First-principles data

LuRu2Ga2B [P4/mmm] by DFT (r2SCAN) -> phonon contribution to the basal-plane electrical resistivity at 300 K 28.37 μΩ-cm, c-axis ρ_e-ph at 300 K 29.85 μΩ-cm, electron-phonon interaction constant lambda 0.317, 300 K electron mean free path 8.300 nm
Y3GaO [Pm-3m] by MACE-MPA-0 (machine-learned potential) -> min. optical phonon freq. at Γ (imag. as negative) 120.3 cm⁻¹
Lu2BiAsO8 [C2], +2.4% (001) biaxial strain by PET-OMat-S (machine-learned potential) (remark: doubtful: the cells may differ in a second way, such as a distortion that only some of them made, so their differences needn't come from the stated change) -> E_strained − E_unstrained 5.459 meV per atom, avg. in-plane stress (+ = tension) 3.483 GPa
SrAuSb [P-6m2] by PET-MAD-S 1.6 (machine-learned potential) -> formation enthalpy -1.0 eV atom⁻¹
α-MgCl2 [R-3m], +3.6% shear strain between [1-100] and [11-20] by HSE06+D3 -> calculated minimum direct energy gap 7.028 eV, E_strained − E_unstrained 2.466 meV per atom, tangential stress 0.958 GPa [lab value: unstrained MgCl2 (R-3m): band gap 9.2 eV]
Mn4Fe3Ni [P4/mmm] by DFT (PBEsol) -> C13 192.2 GPa, C33 255.8 GPa, C44 157.6 GPa, highest spin moment of any atom 2.715 Bohr magnetons, polycrystalline Poisson's ratio ν (Hill average) 0.322, polycrystalline P-wave velocity 6.364 km/s
BaZnGe [P6_3/mmc] by HISS -> calculated E_g 0.0 eV
TiIr2Cu [I4/mmm] by hybrid DFT (HSE06) (remark: doubtful: it includes the strain energy of another functional's geometry) -> formation enthalpy -0.5 eV atom⁻¹